Task: estimate the r²SCAN+rVV10 result for a zero-bias junction of FE Hf₀.₅Zr₀.₅O₂(001) (Pca2_1) with Ta-terminated TaN(111) on both sides (8 cation planes thick, ordered alloy, rock-salt TaN strained to fit the film, abrupt single-domain model, polarization counted from cubic fluorite, with 1/2 O removed for each outermost cation at its top interface, polarized toward the top interface, at the interface that the polarization points toward) (remark: not checked against measurements; an electrode reconstructed; the film reconstructed here).
Answer: areal density of contacts from the film's Hf to the electrode's Ta 13.9 per nm², shortest length of contacts from the film's Hf to the electrode's Ta 2.89 Å and mean length of contacts from the film's Hf to the electrode's Ta 3.20 Å

Task: estimate the r²SCAN ΔSCF on r²SCAN+rVV10 geometries result for a Sr atom (in C10H15Sr; bonded to 5 C, and to 4 O of the surface) of reacted Sr(C5Me5)2 (split into C10H15Sr (on O) and C10H16 (with H from the slab, with no bond to the surface)) on α-cristobalite SiO₂(101) surface with 4.9 single silanol groups per nm² (adsorbed at an areal density of 0.61/nm²) (remark: its lab check passed, but had no case like this; its calibration, in a metal, may not carry over; other products may be lower).
Answer: core-level Sr 3d5/2 binding energy (from the vacuum level of the adsorbate-free surface, calibrated to one measured line) 138.47 eV